Relaxed structures from a DFT study of interstitial H near the interface of Al2O3 on In-terminated InAs(001)

They can include metastable forms and reference structures, such as a clean host or a free molecule. Learned potentials proposed many of the starting structures, and made any amorphous part.

A periodic cell (Al62As40H3In48O104, charge +1), relaxed in HSE06:
257
Lattice="12.2171 0 0 0 12.2171 0 -0.1269 -0.2775 28.9809" pbc="T T T"
In 3.342 5.484 0.038
O 10.667 10.615 0.204
In 2.698 0.161 0.333
In 6.363 8.806 0.493
In 6.189 2.988 0.633
In 8.985 6.164 0.572
In 12.045 8.993 0.641
In 9.061 0.004 0.707
As 1.437 4.238 1.458
As 4.514 7.367 1.646
As 4.426 1.486 1.861
As 1.55 10.582 1.86
As 10.786 1.48 1.963
As 7.484 10.633 1.982
As 7.582 4.597 2.113
As 10.616 7.452 2.116
In 2.902 3.03 3.342
In 0.123 5.847 3.257
In 3.105 8.994 3.273
In 9.207 3.035 3.448
In 0.039 12.085 3.438
In 5.942 12.17 3.444
In 5.944 6.065 3.489
In 9.09 9.106 3.482
As 1.548 7.477 4.806
As 1.505 1.447 4.931
As 7.599 1.448 4.867
As 4.444 4.476 4.936
As 10.764 4.507 4.932
As 4.516 10.533 4.909
As 10.668 10.603 4.943
As 7.541 7.571 4.95
In 6.047 2.95 6.408
In 9.127 6.015 6.391
In -0.02 8.982 6.375
In 3.009 12.097 6.422
In 9.091 12.124 6.438
In 12.179 2.921 6.475
In 2.983 6.021 6.486
In 6.064 9.084 6.496
As 4.545 1.398 7.941
As 7.588 4.483 7.909
As 10.644 7.504 7.939
As 1.468 10.557 7.902
As 10.61 1.425 7.965
As 1.462 4.463 7.988
As 4.556 7.524 7.984
As 7.584 10.613 7.999
In 3.039 9.102 9.445
In 12.142 12.07 9.431
In 6.055 -0.08 9.536
In 3.001 2.914 9.467
In 9.075 2.962 9.475
In 12.096 5.932 9.504
In 6.072 5.963 9.501
In 9.108 9.026 9.47
As 1.51 7.494 10.846
As 1.429 1.395 10.972
As 7.571 1.478 11.046
As 4.545 4.391 10.999
As 7.601 7.489 11.017
As 4.498 10.628 11.036
As 10.636 10.564 10.965
As 10.58 4.407 11.084
In 2.96 5.958 12.396
In 0.034 9.01 12.356
In 9.115 -0.106 12.479
In 6.033 9.025 12.493
In 2.969 -0.023 12.56
In 12.105 2.819 12.578
In 9.108 5.997 12.624
In 6.021 2.927 12.652
As 4.382 7.525 13.898
As 10.836 7.517 13.902
As 7.501 10.667 13.931
As 1.441 4.441 13.969
As 1.419 10.578 13.964
As 10.655 1.234 14.193
As 4.464 1.404 14.216
As 7.47 4.54 14.202
In 9.211 9.163 15.158
In 8.764 2.586 15.385
In 3.17 3.287 15.532
In -0.004 5.947 15.527
In 2.937 9.154 15.516
In 5.707 6.014 15.606
H 8.243 7.721 15.642
In 12.009 11.659 15.709
In 5.889 11.88 15.707
O 7.196 1.325 16.012
O 4.735 10.09 16.119
O 10.984 9.913 16.271
O 3.999 5.017 16.492
O 10.864 5.141 16.737
O 6.376 7.54 16.903
O 1.375 6.702 16.992
O 3.755 7.704 17.128
O 1.156 0.063 17.227
Al 5.153 8.754 17.203
O 2.375 2.604 17.341
O 8.283 9.815 17.259
O 8.922 2.659 17.428
O 1.73 9.621 17.479
Al 3.021 6.097 17.569
O 9.727 7.731 17.603
Al 7.939 8.078 17.569
Al 7.25 1.344 17.777
O 11.45 1.792 17.808
Al 9.783 5.954 17.751
O 5.997 0.062 17.931
Al 0.914 1.674 17.931
O 8.145 5.33 17.859
Al 10.731 9.188 17.854
Al 1.329 8.065 18.129
O 8.65 0.452 18.448
Al 1.835 11.137 18.385
Al 8.653 10.946 18.53
Al 8.202 3.765 18.58
O 5.673 9.609 18.607
Al 9.971 1.747 18.714
O 6.713 2.774 18.741
O 10.41 10.648 18.811
O 2.605 4.866 18.947
O 11.992 8.447 18.918
O 3.402 11.464 18.93
Al 2.922 3.127 18.96
Al 5.079 11.225 18.979
O 2.42 7.346 19.313
O 7.537 7.719 19.293
O 5.506 5.115 19.435
O 10.045 5.902 19.49
O 1.586 2.118 19.594
O 9.197 3.036 19.868
Al 6.378 6.496 19.868
O 0.76 11.521 19.881
Al 5.778 3.53 20.043
O 8.013 10.224 19.957
O 4.214 2.629 20.087
Al 6.554 9.147 20.179
Al 11.168 11.506 20.155
O 10.594 0.93 20.313
Al 1.943 5.69 20.416
O 0.235 6.175 20.356
O 5.261 7.804 20.362
O 11.537 3.382 20.493
Al 11.138 5.03 20.533
Al 3.554 7.901 20.545
Al 11.627 7.811 20.567
Al 9.076 6.598 20.846
O 5.524 10.785 20.757
Al 0.826 2.784 21.034
O 9.882 8.152 20.969
O 7.47 6.048 21.207
O 2.962 9.399 21.256
Al 1.511 -0.071 21.411
Al 10.078 2.387 21.365
Al 8.908 9.726 21.422
O 3.087 6.502 21.505
O 10.583 10.534 21.528
O 3.266 0.08 21.627
Al 4.208 1.637 21.639
O 6.672 3.562 21.576
O 1.711 4.216 21.57
O 5.903 1.069 21.669
O 10.117 5.502 21.872
O 7.333 8.803 21.918
Al 4.064 10.655 21.902
O 0.271 8.268 21.987
O 0.808 1.39 22.103
Al 6.575 11.714 22.232
O 8.75 1.665 22.352
O 8.253 11.146 22.36
Al 1.643 9.327 22.53
O 0.824 10.921 22.463
Al 7.053 2.156 22.606
Al 7.071 5.12 22.669
O 3.809 2.686 22.937
O 10.963 2.97 22.939
O 5.27 5.144 22.992
Al 4.033 6.39 22.959
Al 11.4 10.763 23.096
O 4.807 7.903 23.2
O 5.33 10.917 23.16
Al 8.962 0.189 23.44
Al 1.508 4.557 23.351
O 0.138 5.591 23.428
Al 6.52 8.157 23.358
O 10.833 0.212 23.509
O 8.436 4.326 23.506
Al 12.053 1.689 23.642
Al 10.458 4.937 23.57
O 2.98 10.383 23.618
O 7.143 0.554 23.796
Al -0.003 7.42 23.769
Al 4.777 3.715 23.911
O 7.212 6.607 23.894
O 1.734 8.228 23.88
O 2.845 5.561 24.045
O 6.318 2.822 24.184
O 11.449 9.4 24.207
O 1.069 3.115 24.269
O 10.481 6.728 24.251
Al 4.241 11.298 24.438
O 6.595 9.08 24.954
O 8.933 11.34 24.965
O 4.493 0.661 25.072
Al 8.334 3.613 25.099
Al 2.645 9.175 25.08
O 0.61 0.877 25.246
Al 6.47 1.268 25.324
O 10.065 4.144 25.321
Al 7.485 10.48 25.528
O 4.487 4.488 25.553
Al 7.27 6.327 25.649
Al 3.419 5.946 25.723
O 0.268 7.514 25.715
O 3.545 7.752 25.785
O 4.212 10.14 25.775
O 8.164 2.01 25.892
Al 1.309 2.431 25.867
Al 11.943 9.273 25.922
Al 10.533 6.875 25.98
O 1.407 10.135 26.029
O 7.234 4.59 26.134
Al 5.196 8.43 26.128
O 6.456 11.728 26.241
O 8.741 7.004 26.318
Al 0.675 11.772 26.432
O 5.834 6.849 26.458
O 11.372 10.908 26.493
Al 4.101 1.357 26.646
Al 9.688 11.194 26.559
O 5.647 2.211 26.737
O 2.75 2.325 26.743
Al 5.654 4.005 26.766
Al 10.908 4.023 26.842
O 0.176 3.105 27.011
O 10.637 8.426 26.986
O 8.437 9.959 26.952
O 2.315 5.664 27.077
O 11.422 5.691 27.064
Al 5.113 10.956 27.104
Al 0.769 6.591 27.18
Al 8.915 8.362 27.443
Al 8.737 1.825 27.576
O 9.503 0.25 27.692
O 5.539 9.373 27.692
O 4.048 -0.065 27.757
O 10.048 2.939 27.935
O 0.938 0.329 28.033
H 9.131 5.139 28.054
O 5.049 4.245 28.406
O 0.962 7.615 28.52
H 11.129 10.924 28.695
In 11.981 2.103 28.834
O 7.618 1.557 28.892
O 8.087 7.795 28.872

A periodic cell (Al62As40H3In48O104, charge -1), relaxed in HSE06:
257
Lattice="12.2171 0 0 0 12.2171 0 -0.1269 -0.2775 28.9809" pbc="T T T"
In 3.301 5.481 0.034
O 10.155 9.976 0.014
In 2.788 11.947 0.2
In 6.303 8.796 0.474
In 6.069 2.923 0.599
In 8.887 6.12 0.564
In 11.931 8.999 0.624
In 9.28 11.783 0.648
As 1.399 4.191 1.452
As 4.429 7.375 1.646
As 4.324 1.348 1.798
As 10.726 1.348 1.896
As 1.288 10.616 1.96
As 7.418 10.597 2.013
As 7.465 4.546 2.097
As 10.567 7.358 2.121
In 2.915 8.985 3.205
In 2.861 2.915 3.28
In 9.106 2.925 3.334
In 0.051 5.768 3.25
In 9.012 9.011 3.44
In 5.865 12.161 3.415
In 5.858 6.035 3.47
In 12.102 12.078 3.561
As 1.47 7.413 4.813
As 7.534 1.398 4.873
As 4.363 4.413 4.909
As 10.668 4.388 4.884
As 4.424 10.48 4.859
As 1.447 1.422 4.964
As 7.466 7.511 4.959
As 10.53 10.523 4.993
In 9.071 5.936 6.342
In 5.987 2.921 6.379
In 12.128 8.929 6.362
In 2.959 12.04 6.399
In 12.106 2.887 6.476
In 2.923 5.965 6.463
In 5.974 9.05 6.454
In 8.995 12.074 6.455
As 4.49 1.361 7.93
As 7.535 4.439 7.908
As 10.575 7.439 7.925
As 1.409 10.512 7.898
As 10.546 1.375 7.973
As 1.398 4.428 7.994
As 4.496 7.478 7.973
As 7.487 10.561 8.011
In 2.951 2.879 9.45
In 9.052 8.982 9.443
In 2.992 9.066 9.43
In 12.096 12.035 9.422
In 9.027 2.926 9.47
In 6.029 5.936 9.484
In 12.046 5.907 9.5
In 5.992 12.113 9.534
As 1.467 7.467 10.851
As 1.387 1.363 10.973
As 4.503 4.361 10.989
As 7.556 7.46 11.019
As 10.587 10.522 10.954
As 4.448 10.597 11.041
As 7.525 1.447 11.052
As 10.537 4.377 11.087
In 2.936 5.939 12.39
In 0.005 8.999 12.353
In 6.003 9.012 12.493
In 9.082 12.081 12.47
In 2.935 -0.045 12.562
In 12.077 2.803 12.574
In 5.986 2.912 12.646
In 9.078 5.981 12.619
As 4.36 7.505 13.901
As 10.816 7.497 13.901
As 7.477 10.648 13.943
As 1.423 4.425 13.973
As 1.396 10.559 13.976
As 10.63 1.212 14.183
As 4.432 1.393 14.221
As 7.439 4.529 14.199
In 9.207 9.154 15.161
In 8.748 2.58 15.366
In 3.164 3.294 15.541
In 0.004 5.955 15.531
In 2.935 9.143 15.522
In 5.704 6.02 15.621
H 8.25 7.708 15.652
In 12.003 11.669 15.72
In 5.869 11.886 15.715
O 7.183 1.326 16.005
O 4.732 10.087 16.114
O 10.986 9.911 16.266
O 3.994 5.025 16.5
O 10.906 5.138 16.767
O 6.386 7.554 16.902
O 1.387 6.726 16.988
O 3.773 7.71 17.132
O 1.162 0.076 17.226
Al 5.165 8.767 17.213
O 8.321 9.802 17.269
O 2.379 2.617 17.352
O 8.919 2.658 17.408
O 1.742 9.633 17.477
Al 3.027 6.114 17.583
O 9.743 7.722 17.603
Al 7.953 8.063 17.581
Al 7.254 1.354 17.772
O 11.454 1.796 17.782
O 8.164 5.328 17.812
Al 9.802 5.949 17.758
O 6.002 0.075 17.932
Al 0.917 1.687 17.94
Al 10.724 9.196 17.852
Al 1.331 8.082 18.136
O 8.657 0.457 18.431
Al 1.849 11.15 18.382
Al 8.67 10.953 18.529
Al 8.208 3.774 18.562
O 5.705 9.635 18.6
Al 9.979 1.754 18.699
O 6.717 2.786 18.731
O 10.429 10.667 18.804
O 11.995 8.466 18.91
O 3.42 11.486 18.901
Al 2.924 3.146 18.975
O 2.611 4.887 18.951
Al 5.093 11.241 18.997
O 2.431 7.369 19.313
O 7.555 7.713 19.304
O 5.542 5.13 19.432
O 10.019 5.888 19.499
O 1.581 2.143 19.6
O 9.2 3.033 19.843
Al 6.383 6.514 19.909
O 0.783 11.537 19.876
O 8.031 10.229 19.95
O 4.226 2.655 20.087
Al 5.8 3.545 20.053
Al 6.564 9.169 20.191
Al 11.191 11.518 20.154
O 10.615 0.943 20.29
O 0.233 6.2 20.333
O 5.266 7.83 20.334
Al 1.941 5.712 20.421
O 11.538 3.41 20.453
Al 11.141 5.057 20.55
Al 11.642 7.841 20.57
Al 3.563 7.924 20.561
O 5.536 10.796 20.761
Al 9.079 6.626 20.854
Al 0.81 2.809 21.046
O 9.898 8.176 20.954
O 2.981 9.437 21.241
Al 10.092 2.398 21.349
O 7.475 6.092 21.254
Al 1.543 -0.051 21.409
Al 8.922 9.75 21.425
O 3.097 6.514 21.499
O 10.607 10.545 21.522
O 3.297 0.105 21.613
O 5.925 1.104 21.647
O 6.717 3.598 21.566
O 1.699 4.245 21.565
Al 4.228 1.664 21.65
O 10.133 5.552 21.886
O 7.358 8.818 21.921
Al 4.087 10.669 21.948
O 0.314 8.299 21.958
O 0.828 1.402 22.093
Al 6.6 11.76 22.242
O 8.773 1.683 22.332
O 8.275 11.184 22.333
Al 1.667 9.354 22.514
O 0.851 10.947 22.462
Al 7.082 2.188 22.596
Al 7.098 5.158 22.725
O 3.846 2.745 22.923
O 10.993 2.967 22.889
O 5.291 5.183 22.98
Al 4.04 6.416 22.963
O 4.835 7.928 23.113
Al 11.426 10.772 23.095
O 5.38 10.943 23.17
Al 8.976 0.208 23.445
Al 1.502 4.601 23.35
O 0.138 5.643 23.413
Al 6.539 8.169 23.37
O 10.847 0.217 23.499
O 8.493 4.377 23.525
Al 12.065 1.703 23.633
Al 10.44 4.998 23.605
O 3.044 10.429 23.602
O 7.163 0.609 23.768
Al 0.03 7.458 23.816
O 1.799 8.259 23.846
Al 4.814 3.756 23.92
O 2.847 5.59 24.042
O 7.236 6.639 23.965
O 6.382 2.894 24.157
O 1.047 3.152 24.235
O 11.503 9.377 24.166
O 10.483 6.75 24.306
Al 4.311 11.339 24.469
O 6.575 9.095 24.941
O 8.913 11.351 24.947
O 4.525 0.749 24.98
Al 8.353 3.639 25.123
Al 2.683 9.213 25.073
O 0.625 0.915 25.22
Al 6.504 1.299 25.321
O 10.097 4.142 25.335
O 4.539 4.577 25.534
Al 7.472 10.474 25.565
Al 3.426 5.988 25.726
O 0.395 7.543 25.698
O 3.602 7.787 25.746
Al 1.313 2.479 25.834
Al 7.332 6.419 25.758
O 4.198 10.195 25.808
O 8.202 2.017 25.888
Al 11.985 9.287 25.899
Al 10.46 6.902 26.035
O 1.427 10.168 25.985
O 7.283 4.649 26.156
Al 5.239 8.465 26.158
O 6.422 11.746 26.193
O 11.382 10.944 26.398
Al 0.688 11.793 26.402
O 5.848 6.877 26.524
O 8.758 7.1 26.5
Al 9.7 11.188 26.537
Al 4.126 1.476 26.551
O 5.674 2.31 26.648
O 2.806 2.487 26.597
Al 5.686 4.088 26.771
Al 10.928 4.02 26.874
O 10.73 8.448 26.911
O 8.453 9.961 26.924
O 0.215 3.121 27.021
O 2.324 5.718 27.082
O 11.423 5.711 27.053
Al 0.76 6.629 27.188
Al 5.077 11.014 27.169
Al 8.735 1.798 27.613
O 5.667 9.43 27.647
O 4.152 0.158 27.692
O 9.467 0.195 27.723
Al 9.115 8.566 27.766
O 10.111 2.86 27.929
O 1.032 0.305 27.986
H 9.168 5.018 28.111
O 5.007 4.261 28.396
O 0.906 7.584 28.587
H 3.482 10.152 28.717
O 7.532 1.678 28.825
In 12.045 2 28.805
O 8.009 7.732 28.932
